Computed values

Task: estimate the r2SCAN+rVV10//rev-vdW-DF2 result for the reaction (CH3)2NNH2* → N(CH3)2* + NH2* on Ru(0001) precovered with 1.9 chd per nm² (1.59 nm² cell, chd: 1,3-cyclohexadiene) (remark: the same calculation in rev-vdW-DF2 missed its lab check on clean surfaces' barriers; the clean surface's cell may differ in width).
Answer: ΔEa,app (covered − clean), with gas-phase reference states 0.67 eV